First-principles data

At the PBE0-D3(BJ)//ωB97X-D3(BJ) level, the reaction InHBr₂(g) + e⁻ → InBr₂⁺(g) + H(g) + 2e⁻ (remark: not checked against measurements) shows a minimum energy thermochemically required for the reaction at 0 K of 10.47 eV.

According to B2GP-PLYP-D3(BJ)//ωB97X-D3(BJ), the SiH₃⁻ + As(SiH₃)₂ fragmentation channel in DEA to gaseous As(SiH₃)₃ (remark: not checked against measurements) has a minimum energy thermochemically required for the reaction at 0 K of 1.64 eV.

According to B2GP-PLYP-D3(BJ)//ωB97X-D3(BJ), the NH₂⁻ + RuF₂ fragmentation channel in DEA to gaseous RuF₂(NH₂) (remark: not checked against measurements; a ground state's spin is unsure) has a minimum energy thermochemically required for the reaction at 0 K of 1.45 eV.

According to ωB97M-V//ωB97X-D3(BJ), the gas-phase dissociative ionization e⁻ + TeMe(NHMe) → TeMe + NHMe⁺ (rearranged) + 2 e⁻ (remark: not checked against measurements) has a minimum energy thermochemically required for the reaction at 0 K of 7.84 eV.